DFT results

CaBe2O3 in Cmc21
functional: DFT-r2SCAN
heat of formation: -3.01 eV per atom

ferroelectric orthorhombic hafnium(IV) oxide, nonmagnetic calculation
functional: DFT-r2SCAN
heat of formation: -3.78 eV per atom
experiment: HfO2 (monoclinic, P21/c): formation enthalpy = -1145 kJ/mol, or -3.956 eV/atom

RbK2VO4 in Ccc2
functional: DFT-r2SCAN
heat of formation: -2.31 eV per atom

Bi2PtK2 in Cmcm, no. 63
functional: r²SCANh
heat of formation: -0.48 eV per atom

IrLaTe in P213, no. 198
functional: DFT-PBE
heat of formation: -0.86 eV per atom

brucite-type cobalt dihydroxide
functional: DFT-r2SCAN
heat of formation: -1.05 eV per atom
experiment: formation enthalpy = -539.7 kJ/mol, or -1.119 eV/atom (298 K, pink form)

U5N6S4 in I4/mmm, no. 139
functional: DFT-r2SCAN
heat of formation: -1.70 eV per atom

Zn2NaRbP2 in P-3m1, no. 164
functional: LAK
heat of formation: -0.59 eV per atom

Pt2RbS3 in P-3m1, no. 164
functional: DFT-r2SCAN
heat of formation: -0.82 eV per atom

rock-salt lutetium monotelluride in Fm-3m, no. 225
functional: r²SCAN+rVV10
heat of formation: -1.26 eV per atom

AuAg2LiCl6 in P-1, no. 2
functional: r²SCAN+rVV10
heat of formation: -0.87 eV per atom

Ba4CrO5 in P4/nmm
functional: r²SCAN+U
heat of formation: -2.62 eV per atom

Al2NiLa in Cmmm, no. 65
functional: DFT-r2SCAN
heat of formation: -0.54 eV per atom

tricobalt phosphide in I-4, no. 82
functional: DFT-PBE
heat of formation: -0.34 eV per atom

BaRh2PbBi in I4mm
functional: DFT-r2SCAN
heat of formation: -0.45 eV per atom

RbNiBr3 in P63/mmc
functional: DFT-PBE
heat of formation: -0.95 eV per atom

AlBaSbO in P63mc, no. 186
functional: DFT-r2SCAN
heat of formation: -1.88 eV per atom

PdCs2C2 in P-3m1, no. 164
functional: r²SCAN+rVV10
heat of formation: -0.05 eV per atom

sodium hexafluorotantalate in R-3, no. 148
functional: DFT-r2SCAN
heat of formation: -3.47 eV per atom

CrMnI4 in P2/c, no. 13
functional: r²SCAN+U
heat of formation: -0.71 eV per atom

NbTeI3 in P2/c, no. 13
functional: r²SCAN+D3
heat of formation: -0.54 eV per atom

cubic KCdF3 in Pm-3m
functional: PBE0
heat of formation: -2.55 eV per atom

FeCuF5 in P-1, no. 2
functional: DFT-PBE
heat of formation: -1.85 eV per atom

NiMnTeO6 in P42nm
functional: r²SCAN+U
heat of formation: -1.44 eV per atom

Rb2ZnO2 in I4/mmm
functional: DFT-PBE
heat of formation: -1.27 eV per atom

α-plumbous fluoride
functional: DFT-r2SCAN
heat of formation: -2.48 eV per atom
experiment: formation enthalpy = -677 kJ/mol (orthorhombic)

Ag2BaSiSe4 in I-42m
functional: r²SCAN+rVV10
heat of formation: -0.92 eV per atom

disilver telluride in I4132, no. 214
functional: DFT-PBE
heat of formation: 0.18 eV per atom
experiment: Ag2Te (P21/c): formation enthalpy = -37.2 kJ/mol (298 K)

Hg3AsS4Br in P63mc, no. 186
functional: r²SCAN+D4
heat of formation: -0.29 eV per atom

β-nickel diarsenide
functional: DFT-PBE
heat of formation: -0.26 eV per atom

LuTl2F5 in Cmcm, no. 63
functional: DFT-r2SCAN
heat of formation: -3.12 eV per atom

AuCaSrN in Cmcm, no. 63
functional: DFT-r2SCAN
heat of formation: -0.87 eV per atom